Calculated properties

[WC] Zr₄CN₃ (space group P2/m, monoclinic): E_f = -1.80 eV/atom
[r2SCAN] Ga7Al (space group P-6m2): E_f = 0.15 eV/atom
[r2SCAN] TaVO₅ (space group C2/c, monoclinic): E_f = -2.80 eV/atom
[PET-OMAD-S (machine-learned potential)] TiTaHfSi₆ (space group P2, monoclinic): E_f = -0.60 eV/atom